Computed values

At the r2SCAN+rVV10 level, pseudomorphic copper on nickel (111) (film thickness of 2 monolayers) (remark: the program warned about an electronic state) shows a vacuum level relative to the Fermi level of 5.05 eV, a min. distance, first deposited layer to substrate nickel atoms of 2.50 Å, a Bader partial charge per atom in the first layer of 0.03 e, an absolute value of the Hirshfeld-projected spin moment per atom, top layer of 0.00 Bohr magnetons and a d-band center of the topmost atomic layer (EF = 0) of -2.71 eV.
According to LAK + defect scattering theory, a Cl_i center in Zr4Al3 (P6/mmm, no. 191) (remark: not checked against measurements; a host atom left its site as it relaxed) has a direction-averaged residual resistivity per atomic percent in the dilute limit of 33.5 μΩ cm per at.%.
According to rev-vdW-DF2//r2SCAN+rVV10, the reaction Zr(C2H5)3* + F* + C2H6(g) → Zr(C2H5)4* + HF(g) at a top Zr atom (originally bonded to already come out onto the surface, 6.4 Å from its site, and has 6 F) on fluorine-terminated m-ZrO2(-111) with a F surface density of 18.0 nm⁻² (restructured surface, 1.33 nm² supercell) (remark: not checked against measurements; includes a rearrangement of the surface; the surface has many rebuilt forms, and lower ones may exist; the surface is metastable, as it has a lower form) has a reaction energy of the ligand's uptake of 2.74 eV.
At the ωB97X-V level, the transition state of the gas-phase ligand metathesis of WF6 with AlI3 yielding WF5I and AlFI2 (on the singlet potential energy surface) shows a breaking W–F bond length of 2.97 Å, a W-F Mayer bond order (breaking bond) of 0.09, a breaking Al–I bond length of 2.77 Å, an Al-I Mayer bond order (breaking bond) of 0.49, a r(W–I) for the bond being formed of 2.82 Å and a Mayer bond index for the forming W-I bond of 0.81.